DFT results

Q: What does r2SCAN give for WTiAs4 (space group #8)?
A: The single-crystal elastic constant C46 is 12.8 GPa.

Task: estimate the r²SCAN+U result for Ni2Fe3NbP6O24 (space group #146).
Answer: single-crystal elastic constant C11 245 GPa, single-crystal elastic constant C12 116 GPa, single-crystal elastic constant C13 88.2 GPa, single-crystal elastic constant C33 199 GPa, single-crystal elastic constant C44 50.5 GPa and single-crystal elastic constant C14 -0.4 GPa

Q: What does r2SCAN give for SnIrBaGe2 (space group #107)?
A: The single-crystal elastic constant C11 is 151 GPa, the single-crystal elastic constant C12 is 53.9 GPa, the single-crystal elastic constant C13 is 55.5 GPa, the single-crystal elastic constant C33 is 151 GPa, the single-crystal elastic constant C44 is 40.1 GPa and the single-crystal elastic constant C66 is 42.6 GPa.

Q: What does r²SCAN+U give for FePbO4 (space group #13)?
A: The single-crystal elastic constant C46 is -2.1 GPa.

Task: estimate the r2SCAN result for Pt2IrRhLa8 (space group #10).
Answer: single-crystal elastic constant C44 5.9 GPa, single-crystal elastic constant C55 16.0 GPa, single-crystal elastic constant C66 23.4 GPa, single-crystal elastic constant C15 -4.2 GPa, single-crystal elastic constant C25 -0.8 GPa and single-crystal elastic constant C35 1.3 GPa

Q: What does r2SCAN give for Cr2V2C3 (space group #12)?
A: The single-crystal elastic constant C46 is -8.2 GPa.

Task: estimate the r2SCAN result for RhBa4SbO8 (space group #65).
Answer: single-crystal elastic constant C44 40.6 GPa, single-crystal elastic constant C55 84.9 GPa and single-crystal elastic constant C66 41.1 GPa

Q: What does r2SCAN give for Al6MnTi (space group #123)?
A: The single-crystal elastic constant C11 is 207 GPa, the single-crystal elastic constant C12 is 71.3 GPa, the single-crystal elastic constant C13 is 46.3 GPa, the single-crystal elastic constant C33 is 236 GPa, the single-crystal elastic constant C44 is 104 GPa and the single-crystal elastic constant C66 is 120 GPa.